DFT results

| Formula | System | Method | Remark | log10(kf/s⁻¹) at 100 °C starting from the adsorbed pre-reaction complex | log10(kf/s⁻¹) at 200 °C starting from the adsorbed pre-reaction complex | log10(kf/s⁻¹) at 300 °C starting from the adsorbed pre-reaction complex | log10(kf/s⁻¹) at 400 °C starting from the adsorbed pre-reaction complex |
|---|---|---|---|---|---|---|---|
| α-cristobalite SiO2(101) slab with 4.9 single Si–OH groups per square nanometer of surface | reaction O-H* + Mg(EtCp)2 → O-Mg(EtCp)* + EtCpH (first ligand exchange), 1.63 nm² supercell | transition-state theory on rev-vdW-DF2//r2SCAN+rVV10 | r2SCAN+rVV10 missed its lab check on barriers; the products lie above the transition state | 11.4 | 11.7 | 11.9 | 12.0 |